Simulation summary

## NaRhS2(10-10) surface (space group P-3m1), 9.3 Å thick
PBEsol+DMFT results
maximum long-time d-shell magnetic moment in the paramagnetic phase: 0.034 μB
largest instantaneous d-shell magnetic moment: 1.175 μB

## RhCo2Al4 (space group R-3m)
DFT (PBEsol) results
elastic constant C33: 281.5 GPa
elastic constant C44: 78.66 GPa
Poisson's ratio (Voigt–Reuss–Hill average): 0.264
longitudinal wave velocity of the polycrystalline aggregate: 6.903 km/s
speed of sound (shear waves, polycrystal): 3.908 km/s
Debye temperature from elastic constants: 547.0 K

## Ta8W(100) surface (space group I4/mmm), 19.6 Å thick
r2SCAN meta-GGA results
D(E) averaged from about 0.2 eV below to about 0.2 eV above EF: 0.910 states/eV per atom

## Rb2RuI6(111) surface (space group Fm-3m), 12.7 Å thick
PBEsol+DMFT results
maximum long-time d-shell magnetic moment in the paramagnetic phase: 1.831 μB
largest instantaneous d-shell magnetic moment: 2.194 μB

## Rb2NaRhBr6(10-10) surface (space group P-3m1), 12.7 Å thick
HSE06 hybrid DFT results
computed bandgap: 3.23 eV

## Cu5Ag4 (space group I4/mmm)
r2SCAN meta-GGA results
mean atomic volume: 14.1 Å^3/atom

## ordered Hf0.2Ti0.8Se1.6Te0.4 (space group P-3m1), substitutional Al on the Ti site (site 1 of 2), 1-in-12 replacement
r²SCAN+D3(BJ) results
energy of substitution: 1.84 eV

## Ba2Au4Ga3Sn (space group C222), substitutional In on the Au site (site 2 of 3), 1-in-12 replacement
OFR2 results
D(E) averaged from about 0.4 eV below to about 0.4 eV above EF: 0.484 states/eV per atom